Computed values

At the DFT-r2SCAN level, tetragonal SrAg2F4 (I4/mmm, tetragonal) shows a density of 6.16 g/cm³, an energy above competing phases of 20 meV/atom and a cohesive energy of 4.03 eV/atom.

According to r2SCAN+rVV10, TlFeTe2 (I-42d) has a density of 6.64 g/cm³, an energy above competing phases of 92 meV/atom and a cohesive energy of 3.18 eV/atom.

At the r2SCAN+U level, tetragonal Mn2CrO6 (P4_2/mnm, tetragonal) shows a density of 5.12 g/cm³ and an energy above competing phases of 14 meV/atom.

At the DFT-r2SCAN level, tetragonal Sr3Sc2O7 (I4/mmm, tetragonal) shows a density of 4.44 g/cm³, an energy above competing phases of 137 meV/atom, a cohesive energy of 5.79 eV/atom and a states at Fermi level of 0.67 per eV per atom.

According to DFT-r2SCAN, monoclinic NaFeCr4S8 (Cm, monoclinic) has a density of 3.42 g/cm³, an energy above competing phases of 59 meV/atom and a cohesive energy of 4.06 eV/atom.

At the DFT-r2SCAN level, orthorhombic Hf2VN4 (Pnma, orthorhombic) shows a density of 10.57 g/cm³, an energy above competing phases of 113 meV/atom, a cohesive energy of 6.74 eV/atom and a states at Fermi level of 0.18 per eV per atom.

At the DFT-r2SCAN level, monoclinic MgGa2MoS6 (C2/c, monoclinic) shows a density of 3.68 g/cm³ and a cohesive energy of 3.94 eV/atom.

According to DFT-r2SCAN, tetragonal Sr3La2As4 (P4_12_12, tetragonal) has a density of 5.21 g/cm³, an energy above competing phases of 45 meV/atom and a cohesive energy of 4.28 eV/atom.

At the r2SCAN+U level, hexagonal CuHfO3 (P6_3/mmc, hexagonal) shows a density of 8.68 g/cm³ and an energy above competing phases of 250 meV/atom.

At the DFT-PBEsol level, triclinic Mg3MoN4 (P-1, triclinic) shows a density of 4.59 g/cm³ and an energy above competing phases of 56 meV/atom.

At the r2SCAN+rVV10 level, tetragonal MnFeSe2I (I-42d, tetragonal) shows a density of 4.83 g/cm³, an energy above competing phases of 89 meV/atom and a cohesive energy of 3.58 eV/atom.

At the r2SCAN+rVV10 level, monoclinic Rb5Zr4F21 (P2_1, monoclinic) shows a density of 4.08 g/cm³, an energy above competing phases of 22 meV/atom and a cohesive energy of 5.37 eV/atom.

According to DFT-r2SCAN, orthorhombic MoFeSi (Ama2, orthorhombic) has a density of 8.08 g/cm³, a cohesive energy of 5.32 eV/atom and a states at Fermi level of 0.557 per eV per atom.

According to DFT-r2SCAN, monoclinic Pt3AgO (Pm, monoclinic) has a density of 16.02 g/cm³, an energy above competing phases of 45 meV/atom, a cohesive energy of 4.74 eV/atom and a states at Fermi level of 0.71 per eV per atom.

According to DFT-r2SCAN, ScMn7Co16Si8 (Fm-3m) has a density of 7.49 g/cm³, an energy above competing phases of 13 meV/atom, a cohesive energy of 4.85 eV/atom and a states at Fermi level of 0.30 per eV per atom.

According to DFT-r2SCAN, orthorhombic Ba2NiAs2 (Pbam, orthorhombic) has a density of 5.33 g/cm³, an energy above competing phases of 106 meV/atom and a cohesive energy of 3.86 eV/atom.